With r2SCAN+rVV10, we obtain for orthorhombic TlSrBr2Cl (space group Cmcm, #63) a density of 4.89 g/cm³, an energy above competing phases of 51 meV/atom and a cohesive energy of 3.67 eV/atom. Calculations on jeppeite (K2Ti6O13) (space group C2/m, #12) with r2SCAN yield a density of 3.57 g/cm³, an energy above competing phases of -21 meV/atom and a cohesive energy of 6.38 eV/atom. Experiment gives it a density of 3.3 g/cm³ (single crystal, whiskers).